Calculated properties

r2SCAN predicts that YSc2Al2 (space group Cmcm) has an average volume of yttrium atoms by Bader partitioning of 18.1 Å³, an average volume of scandium atoms by Bader partitioning of 15.3 Å³ and an average volume of aluminum atoms by Bader partitioning of 29.6 Å³.